When Mg2NiTe3 (P6322) is calculated with MACE-MPA-0 (machine-learned potential) (remark: not the ground state; doubtful: the cell and its end members may not have kept one structure), the formation energy referenced to the P63/mmc phases of MgTe and NiTe is 175.5 meV per atom.
We ran PBEsol on MgNi2Te3 (P6322) (remark: doubtful: the cell and its end members may not have kept one structure) and found that its formation energy referenced to the P63/mmc phases of MgTe and NiTe is 190.4 meV per atom.
When MgNi5Te6 (P-31m) is calculated with LDA (remark: doubtful: it includes the strain energy of another functional's geometry), the formation energy referenced to the P63/mmc phases of MgTe and NiTe is 109.4 meV per atom.